Task: estimate the PBEsol at r²SCAN's lattice result for the (B_C + Al_C) complex in cubic diamond (carbon) (charge state -1, C_3v symmetry).
Answer: average B–C bond length over 3 bonds to the defect B 1.532 Å